Simulation summary

| formula | symmetry | functional | G$_{Hill}$ [GPa] | modulus of elasticity (Hill average) [GPa] | ω$_{max}$(Γ) of the simulation cell [cm^-1] | ΔH$_{mix}$ relative to Cs$_2$HgS$_2$ (Pbam) and Cs$_2$HgTe$_2$ (Pbam) [meV per atom] | ν$_H$ | polycrystalline longitudinal sound velocity [km/s] |
|---|---|---|---|---|---|---|---|---|
| Cs4Hg2Te3S | Pm | PET-MAD-S 1.6 (machine-learned potential) | 4.17 | 11.17 | 338.7 | 9.229 | 0.340 | 1.879 |